According to HISS, V_Si near the interface of Si0.75Ge0.25 grown pseudomorphically on Si(001) (0.7 Å into Si0.75Ge0.25 from interface no. 1, site having 1 Ge and 3 Si atoms as bonding partners) (remark: one site in one model; one charge is only metastable; the same calculation in HSE06 missed its lab check) has a (+2/+1) charge transition level above the VBM of Si0.75Ge0.25 of -0.14 eV.